Calculated properties

Compound, System, Method, Remark, Quadrupole coupling C_Q of ¹¹⁵In [MHz]
low-density amorphous InGaZnO4 (4.75 g/cm³), "In atom (bonded to 5 O at 2.05 to 2.29 Å), defect-free, quenched sample 4", HSE06 on r2SCAN geometries, "such values missed their lab check, which had only other elements; a learned potential made the glass", 378
amorphous In-Zn oxide (In:Zn = 5:1), "In atom (bonded to 6 O at 2.04 to 2.49 Å), defect-free, quenched sample 1", r2SCAN with semicore states, "such values missed their lab check, which had only other elements; a learned potential made the glass", 247